{"compound": "O_ads on Zr(0001) (O2 dose 3 L, dosing temperature 300 K)", "method": "kinetic Monte Carlo on PET-MAD (a learned potential)", "O_ads coverage [ML]": 0.66}
{"compound": "Σ11(332) tungsten grain boundary with oxygen occupying interstice 3 and hydrogen replacing the host atom at the spacious site", "method": "PET-MAD (a learned potential)", "segregation energy normalized by the number of defects [eV]": -1.56, "grain boundary energy [J/m²]": 0.23, "volume expansion per unit boundary area [Å]": 1.08}